Calculated properties

MACE-MPA-0 (machine-learned potential) predicts that monoclinic NiFe4 (C2/m, monoclinic) has a heat of formation of 0.03 eV/atom.
DFT-PBEsol predicts that the hexagonal TaTiSi2 (11-20) surface (P-6m2, hexagonal) (5.8 Å film) has a work function of 3.54 eV.
DFT-r2SCAN predicts that a neutral Sc_Cd center in cubic Sc2CdO4 (Fd-3m, cubic) (28-atom cell) has an average outward displacement of the defect's nearest neighbors of -0.157 Å and a maximum displacement of a host atom from its unrelaxed position of 0.158 Å.
HSE06@PBE gives the hexagonal YSeH (11-20) surface (P-6m2, hexagonal) (3.8 Å film) an E_vac − E_CBM of 4.19 eV.
r²SCAN+D4 gives the chalcopyrite GaAgS2 (110) surface (6.0 Å film) a VBM depth below vacuum of 6.17 eV.
DFT (LDA) gives a neutral C interstitial in CrSiTe3 (R-3) (30-atom cell, from the pure elements) (remark: doubtful: it includes the strain energy of another functional's geometry) a defect formation enthalpy ΔHf of 2.79 eV.
DFT (LDA) gives As substituting for Te (site 2 of 2) in Cd5S2SeTe2 (Cm) (1 in 6) (remark: doubtful: it includes the strain energy of another functional's geometry) an energy of substitution of 1.12 eV.
PBE+D3(BJ) gives a two-dimensional crystal of rhombohedral BiSbSeTe2 (R3m, rhombohedral) (1 layer) (remark: doubtful) a VBM depth below vacuum of 5.63 eV.
DFT-r2SCAN gives a neutral H_i center in monoclinic In2Cu3ScO6 (C2/m, monoclinic) (36-atom cell, from the pure elements) (remark: doubtful: it includes the strain energy of another functional's geometry) a defect formation enthalpy ΔHf of 0.81 eV.
DFT-PBE gives a neutral Si_Co center in cubic NiCoSi (F-43m, cubic) (24-atom cell) an average outward displacement of the defect's nearest neighbors of -0.088 Å and a maximum displacement of a host atom from its unrelaxed position of 0.088 Å.
DFT-PBE predicts that a neutral Zr_Sn center in cubic SnZr3 (Fm-3m, cubic) (32-atom cell) has a near-Fermi-level density of states (DOS, window half-width ≈ 0.4 eV) of 1.277 states/eV per atom.
DFT-r2SCAN predicts that NaCl-type BiY has a near-Fermi-level density of states (DOS, window half-width ≈ 0.2 eV) of 0.118 states/eV per atom.